Calculated properties

crystal, symmetry, case, method, remark, result
hexagonal lanthanum nickel antimonide (LaNiSb), P63/mmc, -, DFT (r2SCAN), has imaginary modes; without LO-TO splitting, top zone-centre optical mode 213 cm^-1
21R-carborundum, R3m, -, DFT (r2SCAN), signs depend on the cell's orientation, ionic part of the EO coefficient r33 0.66 pm/V; ionic part of the EO coefficient r13 -0.25 pm/V; ionic part of the EO coefficient r51 -0.25 pm/V; ionic part of the EO coefficient r22 0.05 pm/V
monoclinic La3AsO3, C2/m, T/K = 600, DFT (r2SCAN), -, lattice thermal conductivity 1.5 W/(m·K); isotopically pure lattice thermal conductivity 1.5 W/(m·K); lattice contribution to the thermal conductivity with 100 nm grains 1.3 W/(m·K); thermal diffusivity of the lattice 0.77 mm²/s; CV/V 1.90 MJ/(m³ K); specific-heat-weighted anharmonic phonon linewidth in percent of frequency 6.6
tetragonal ordered BeSn0.5Si0.5P2, I-4, -, r²SCAN+SOC, -, Seebeck coefficient S of the undoped material at 600 K 58 uV/K; Seebeck coefficient S of the undoped material at 900 K 73 uV/K
orthorhombic barium cadmium arsenide (Ba2CdAs2), Cmc21, -, r²SCAN+rVV10, -, upper limit of the energy barrier to polarisation reversal 90.8 meV atom⁻¹; upper bound on the polar well depth 90.8 meV atom⁻¹; upper bound on the ideal switching field 70.2 MV/cm; E_nonpolar − E_polar 90.8 meV atom⁻¹
chalcopyrite ZGP, -, hole carriers, PBEsol on HSE06 bands+SOC, The power factor isn't converged with the carriers' mesh of wavevectors, all-valley density-of-states mass m_DOS at 300 K 0.49 m₀; effective DOS N_eff (T = 300 K) 0.85 ×10¹⁹ per cm³; modeled Seebeck coefficient at a carrier concentration of 1 × 10¹⁸ cm⁻³ and 300 K 370 uV/K; calculated maximum power factor S²σ at T = 300 K 26 μW/(cm K²); ε∞ 10.3; low-frequency dielectric constant ε(0) 12.0
rhombohedral thallium erbium telluride (TlErTe2), R-3m, T/K = 300, r²SCAN+rVV10, -, lattice thermal conductivity along the a axis within a single 100 nm grain 1.1 W/(m·K); lattice thermal conductivity along the b axis within a single 100 nm grain 1.1 W/(m·K); intragrain lattice thermal conductivity along c for a grain size of 100 nm 0.79 W/(m·K)
monoclinic strontium magnesium antimonide (Sr2Mg2Sb3), C2/m, T/K = 600, r²SCAN+rVV10, -, lattice thermal conductivity along the a axis within a single 100 nm grain 0.83 W/(m·K); lattice thermal conductivity along the b axis within a single 100 nm grain 1.1 W/(m·K); intragrain lattice thermal conductivity along c for a grain size of 100 nm 0.91 W/(m·K)